DFT results

rev-vdW-DF2 gives the Sn_5 cluster on α-cristobalite SiO₂(101) (2.4 OSiMe3/nm², 2.4 OH/nm²) (minimum-energy configuration found, non-reacted with the surface) (remark: the same calculation in r2SCAN+rVV10 missed its lab check; an atom lies within the surface; may include a change of the surface itself; includes the cost of raising sunken adatoms to the surface) a cluster binding energy per atom vs. separated adatoms on the surface (positive = bound) of 1.96 eV and an energy to remove one atom from the cluster as an isolated adatom of 2.60 eV.
HSE06 ΔSCF on r²SCAN+rVV10 geometries predicts that a Ti atom (bonded to 4 I, and to 2 O of the surface) of intact adsorbed TiI4 on amorphous HfO₂ with 6.7 OH groups/nm² (areal coverage of 0.84 per square nanometer) (remark: its lab check passed, but had no case like this; one small patch, and a learned potential made the glass; its calibration, in a metal, may not carry over; less sure, as electrons probably drifted into a level that the hole pulls down; less sure for a transition metal in a compound) has a Ti 2p3/2 BE (vs. E_vac of the adsorbate-free surface, one-point calibration to experiment) of 461.90 eV.